| Crystal | Space group | Case | Functional | Theoretical band gap [eV] |
|---|---|---|---|---|
| ScPd3B | Pm-3m | - | HISS | 0.00 |
| Cu8Ga | I4/mmm | - | r2SCAN+SOC | 0.00 |
| Cs3MoO3Cl3 | R3 | - | HSE06 | 4.76 |
| ZrPtAl | P-62m | -2% uniaxial strain along [1-100] | MS-B86bl | 0.00 |
| Sr2As2O2S3 | C2/m | - | HSE06 | 1.84 |
| Zn2Ge2PAs3 | P1 | C2 order | HSE06 | 1.38 |
| Lu6Se5 | C2/m | -0.8% biaxial strain in the (001) plane | r2SCAN+D3(BJ)-ATM | 0.00 |
| PdNiGe2 | P21/m | at 12 GPa | HSE06 | 0.00 |
| Sn3P4 | P-43m | keeping the Ge3P4 lattice | HSE06 | 0.60 |
| AuCuBi2O2S2 | P-4m2 | - | HSE06+D3(BJ) | 1.15 |
| VF3 | Pm-3m | ferromagnetic alignment | LDA | 0.00 |
| Ti3Pt3Ge2Si | Imm2 | +1.6% biaxial strain parallel to (001), zero out-of-plane strain | SCAN | 1.09 |